Computed values

the gas-phase oxidative addition Ru(Me-amd)2(CO) + H2O → RuH(Me-amd)2(OH)(CO), Me-amd: N,N'-dimethylacetamidinate | r2SCAN-D4//ωB97X-D3(BJ) (remark: the same calculation in ωB97M-V missed its lab check on transition metals' reaction enthalpies) | ΔH_r(T = 298 K) 4.0 kJ/mol